CO2 adsorbed on fluorinated monoclinic HfO2(001), with 7.6 bridging F per nm² (coverage 0.95 per nm², intact) was studied in r2SCAN+rVV10 (remark: one of several forms of this termination; the surface is metastable, as it has a lower form), where its shortest adsorbate–surface O–Hf distance equals 2.43 Å and its largest change in C-O bond length on adsorption equals 0.013 Å.